{"compound": "wurtzite GaN", "space_group": "P63mc", "system": "interstitial Mo, charge +2, spin 1, about Cs symmetry, nucleus: Ga with 4 N at 1.83 to 2.06 Å and 1 Mo at 2.43 Å, 2.43 Å from the atom with the most spin, mean of 2 alike", "method": "DD-PBE0 on HSE06 geometries", "nuclear quadrupole coupling constant (NQCC) of gallium-69 [MHz]": -59.9, "Voronoi spin population of the atom [electrons]": 0.025}
{"compound": "β-Ga2O3", "space_group": "C2/m", "system": "Tc on Ga's site, charge +3, spin 1/2, on the Ga site with 4 O at a mean 1.84 Å, about Cs symmetry, nucleus: Ga with 6 O at 1.90 to 2.23 Å, 3.55 Å from the atom with the most spin, mean of 2 alike", "method": "PBEsol on HSE06 geometries", "nuclear quadrupole coupling constant (NQCC) of gallium-69 [MHz]": 21.2, "Voronoi spin population of the atom [electrons]": 0.007}